Calculations on the point defect Ba(C) in carbon in Fd-3m with HSE06 yield a nearest-neighbour Ba–C distance, charge state -1 of 2.00 Å, a magnitude of the Ba displacement from its lattice site for defect charge -1 of 0.20 Å, a nearest-neighbour Ba–C distance, charge state -2 of 2.08 Å and a magnitude of the Ba displacement from its lattice site for defect charge -2 of 0.04 Å.